## phosphorus-doped oxide (PSG) with 1 P per 8 Si (Si$_{32}$P$_{4}$O$_{74}$ cell), reaction P=O + HCl → P(Cl)-OH of one molecule with one P=O bond, at one 1.45 Å bond picked for a low transition state and for a low product, with the attacked P bonded to 4 O, and the double bond's O to 1 P, at the transition state
r²SCAN+rVV10 results
remark: the glass is a bond-switching model; a higher saddle may lie on the way
interatomic distance of the attacked P from the double-bond O: 1.54 Å
d(P–Cl) between the attacked atom and the Cl from the molecule: 2.71 Å
separation of the migrating hydrogen from the molecule-derived chlorine: 1.93 Å
distance from the double bond's O to the transferred H: 1.01 Å

## BPSG with an atomic ratio B:P:Si = 3:2:14 (modeled as Si$_{28}$B$_{6}$P$_{4}$O$_{75}$), reaction P=O + H2 → P(H)-OH of one molecule with one P=O bond, at one 1.45 Å bond picked as typical, with the attacked P bonded to O at 1.45, O at 1.57, O at 1.57 and O at 1.58 Å, and the double bond's O to 1 P, in the product
r²SCAN+rVV10 results
remark: the glass is a bond-switching model
interatomic distance of the attacked P from the double-bond O: 1.60 Å
P–H distance (attacked atom to the molecule's attacking atom): 1.41 Å
H···H distance (attacking atom of the molecule to transferred atom): 3.00 Å
distance from the double bond's O to the transferred H: 0.98 Å